Simulation summary

We ran DFT (PBEsol) on interstitial H in zinc-blende AlAs [F-43m] (charge -1) and found that its H–Al interatomic distance (2 closest Al neighbours) is 1.90 Å, its force constant k of the H–Al stretch (2 nearest Al atoms) is 0.9 eV/Å², its distance from H to each of its 3rd to 4th closest Al neighbors is 2.60 Å, its spring constant for stretching between hydrogen and the 3rd to 4th closest aluminum atoms is -0.6 eV/Å², its nearest-neighbor H–As distance is 2.80 Å and its H–As stretching force constant for the nearest As atom is 1.4 eV/Å². When H on N's site in wurtzite AlN [P63mc] (charge -1, 1 unpaired electron, H relaxed off the site, like an interstitial beside a vacancy) is calculated with hybrid DFT (HSE06) (remark: from a small supercell, whose images affect the defect strongly), the H–Al distance (6th nearest Al among the neighbors of H and of its original site) is 3.18 Å. We ran DFT (r2SCAN) on interstitial hydrogen (H$_{\mathrm{i}}$) in corundum (alumina) (charge state -1) and found that its H–Al interatomic distance (2 closest Al neighbours) is 1.65 Å, its force constant k of the H–Al stretch (2 nearest Al atoms) is 4.9 eV/Å², its H–O interatomic distance (6 closest O neighbours) is 2.13 Å and its force constant k of the H–O stretch (6 nearest O atoms) is 4.5 eV/Å². When H on P's site in zinc-blende AlP [F-43m] (neutral, H relaxed off the site, like an interstitial beside a vacancy) is calculated with DFT (r2SCAN), the length of each of the 2 shortest H–Al contacts, counting neighbors of H and of its unrelaxed position is 1.80 Å, the longitudinal force constant between H and each of the 2 nearest Al atoms neighboring it or its starting site is 2.1 eV/Å², the length of each of the 4 shortest H–P contacts, counting neighbors of H and of its unrelaxed position is 3.12 Å, the longitudinal force constant between H and each of the 4 nearest P atoms neighboring it or its starting site is 1.0 eV/Å², the interatomic distance between H and the 3rd through 4th nearest of the aluminum atoms neighboring it or its unrelaxed position is 3.17 Å and the H–Al stretching force constant for the 3rd to 4th nearest Al among the neighbors of H and of its initial site is 0.2 eV/Å².